DFT results

Task: estimate the harmonic transition-state theory on RPBE//rev-vdW-DF2 result for CH3NH2* → CH3NH* + H*, Al/Cu-terminated θ-CuAl2(101).
Answer: log10 of the forward rate constant in s⁻¹ (200 °C) 3.1, log10 of the forward rate constant in s⁻¹ (300 °C) 4.8, log10 of the forward rate constant in s⁻¹ (400 °C) 6.0, log10 of the backward rate constant in s⁻¹ (300 °C, per site at unit coverages) 2.9 and log10 of the reaction probability per collision from the gas (300 °C) -7.3

Q: What does harmonic transition-state theory on r2SCAN+rVV10//rev-vdW-DF2 give for the surface step Al(N(CH3)2)2(EtCp)(a) → Al(N(CH3)2)2(a) + EtCp(a) on Al/Ir-terminated IrAl (110) (remark: the same calculation in rev-vdW-DF2 missed its lab check on barriers; an adsorbate's ring lies on the surface, and has nearly left its metal)?
A: The log10 of the forward rate constant in s⁻¹ (200 °C) is 5.5, the log10 of the forward rate constant in s⁻¹ (300 °C) is 7.0 and the log10 of the forward rate constant in s⁻¹ (400 °C) is 8.0.

Task: estimate the harmonic transition-state theory on RPBE//rev-vdW-DF2 result for the reaction Si2H6* + Cl* → SiH3SiH2* + HCl* on Co/Si-terminated CoSi(100) precovered with 8.5 Cl per nm² (1.17 nm² cell) (remark: the surface itself rearranges; it may split as it lands; the layer rearranges into a higher form than its reference, and a lower one may exist).
Answer: log10 of the forward rate constant in s⁻¹ (200 °C, per site at unit coverages) -16.3, log10 of the forward rate constant in s⁻¹ (300 °C, per site at unit coverages) -11.5 and log10 of the forward rate constant in s⁻¹ (400 °C, per site at unit coverages) -8.2

Task: estimate the harmonic transition-state theory on RPBE//rev-vdW-DF2 result for the reaction Si2H6* → SiH3SiH2* + H* on Ir(211) precovered with 1.6 acac per nm² (1.82 nm² cell, acac: acetylacetonate) (remark: it may split as it lands; the layer has a lower arrangement that the search missed; the search may have missed a lower arrangement of the layer; the saddle is mainly another motion than the bond's breaking; may be too fast, as any rise to the separated fragments isn't counted; a reactant or product has no intact minimum; the reactant is unbound in this method, so this means little).
Answer: log10 of the forward rate constant in s⁻¹ (200 °C) 10.5, log10 of the forward rate constant in s⁻¹ (300 °C) 10.8 and log10 of the forward rate constant in s⁻¹ (400 °C) 11.0

Task: estimate the harmonic transition-state theory on r2SCAN+rVV10//rev-vdW-DF2 result for CH3CH2OH* dissociation to CH3CH2O* + H* on Cl/Ru(0001) with 5.9 Cl atoms/nm² (1.02 nm² cell) (remark: the same calculation in rev-vdW-DF2 missed its lab check on clean surfaces' barriers).
Answer: log10 of the forward rate constant in s⁻¹ (200 °C) 3.7, log10 of the forward rate constant in s⁻¹ (300 °C) 5.3, log10 of the forward rate constant in s⁻¹ (400 °C) 6.5 and log10 of the backward rate constant in s⁻¹ (300 °C, per site at unit coverages) 4.9

Task: estimate the harmonic transition-state theory on rev-vdW-DF2 result for Al–I bond scission in AlI* to give Al* and I* on Al-terminated NiAl(100) (remark: this method missed its lab check on barriers).
Answer: log10 of the forward rate constant in s⁻¹ (200 °C) 10.0, log10 of the forward rate constant in s⁻¹ (300 °C) 10.5, log10 of the forward rate constant in s⁻¹ (400 °C) 10.7, log10 of the backward rate constant in s⁻¹ (300 °C, per site at unit coverages) 6.2 and log10 of the reaction probability per collision from the gas (300 °C) 0.0

Q: What does harmonic transition-state theory on rev-vdW-DF2 give for the reaction Rh(acac)(cod)* → Rh(CH3C(O)CHC(CH2)O)(cod)* + H* on Rh(111) precovered with 10.2 Si per nm² (1.57 nm² cell, acac: acetylacetonate, cod: 1,5-cyclooctadiene) (remark: this method missed its lab check on clean surfaces' barriers; a bond is so stretched that an adsorbate may be little more than its pieces; an adsorbed state may be short-lived; may be too fast, as any rise to the separated fragments isn't counted)?
A: The log10 of the forward rate constant in s⁻¹ (200 °C) is 1.1, the log10 of the forward rate constant in s⁻¹ (300 °C) is 3.2 and the log10 of the forward rate constant in s⁻¹ (400 °C) is 4.6.

Task: estimate the harmonic transition-state theory on rev-vdW-DF2 result for the reaction Mo(CH2CHCH2)Cp(CO)2* → Mo(CH2CHCH)Cp(CO)2* + H* on Mo(110) precovered with 4.6 NH per nm² (1.75 nm² cell) (remark: this method missed its lab check on clean surfaces' barriers; the barrier may be too high, as the path starts above the reactants' lowest state; may be too fast, as any rise to the separated fragments isn't counted).
Answer: log10 of the forward rate constant in s⁻¹ (200 °C) 2.0, log10 of the forward rate constant in s⁻¹ (300 °C) 4.0, log10 of the forward rate constant in s⁻¹ (400 °C) 5.4 and log10 of the reaction probability per collision from the gas (300 °C, if the layer doesn't block it) 0.0